DFT results

r²SCAN predicts that CoRuRh2 in P4/mmm has a cell volume per atom of 13 Å³/atom. r2SCAN+rVV10 gives the rubidium potassium silver antimonide RbKAgSb in P21/m a Sb NQCC (absolute value) of 122 MHz and a highest pure quadrupole resonance frequency of antimony of 33.6 MHz. r²SCAN gives the yttrium platinum tin germanide Y2Pt4SnGe3 in P-4m2 a free-carrier plasma frequency of 4.64 eV, a Fermi velocity vF (rms) of 4.98 ×10⁵ m/s, a λ × ρ0 of 12.3 ×10⁻¹⁶ Ω m², a lowest plasma frequency ωp of 4.53 eV, a maximum Drude plasma frequency of 4.70 eV and a resistivity–mean free path product along the best axis of 11.2 ×10⁻¹⁶ Ω m². r2SCAN+rVV10 gives CuInTe2 (copper indium ditelluride) in Pmn21 a ⟨V_Bader⟩(Cu) of 17.2 Å3, a ⟨V_Bader⟩(In) of 25.1 Å3 and a ⟨V_Bader⟩(Te) of 38.7 Å3. r²SCAN predicts that the scandium nickel rhodium carbide Sc2Ni2Rh4C in I4/mmm has a formation energy from the elements of -0.6 eV atom⁻¹. r²SCAN gives Y3Pt5 intermetallic in Cmcm a bandwidth of hyperbolic dispersion of 0.00 eV and an absorptive part ε2 of the interband dielectric function averaged from 800 to 2500 nm of 35. r²SCAN gives the potassium sodium rhodium fluoride K3Na2RhF9 in C2/m a Vzz at the Na nucleus of -0.181 ×10²¹ V/m², a ηQ(Na) of 0.77, a Na NQCC (absolute value) of 0.454 MHz, a highest pure quadrupole resonance frequency of sodium of 0.248 MHz, a Vzz at the Rh nucleus of -25.8 ×10²¹ V/m² and a ηQ(Rh) of 0.01. HSE06 predicts that the vanadium sulfide V3S5 in P1 has a theoretical direct gap Eg^dir of 0.75 eV. r2SCAN with spin–orbit coupling predicts that Cs2Li3GaSe4 in Ibam has a r2SCAN band gap with spin-orbit coupling of 3.21 eV. r²SCAN gives the nickel selenide Ni9Se8 in Fm-3m a formation energy from the elements of -0.3 eV atom⁻¹. r2SCAN+U gives CsCoRhF6 in Imma a minimum rhodium–fluorine bond distance d_min of 1.98 angstrom, a minimum cobalt–fluorine bond distance d_min of 1.99 angstrom and a minimum cesium–fluorine bond distance d_min of 3.13 angstrom. r²SCAN gives Mg2Ga intermetallic in Pnma a Vzz at the Ga nucleus of 7.76 ×10²¹ V/m², a ηQ(Ga) of 0.51, a Ga NQCC (absolute value) of 32.1 MHz and a highest pure quadrupole resonance frequency of gallium of 16.7 MHz.